Task: estimate the rMS-RPBEl result for C$_5$H$_{13}$O$_3$P [P2$_1$/c] (at 2 GPa) (remark: doubtful).
Answer: conduction-band effective mass 3.17 m₀

Q: What does r²SCAN give for Ag$_2$MgO$_4$Si [I-4] (at 6 GPa)?
A: The conduction-band effective mass is 0.39 m₀.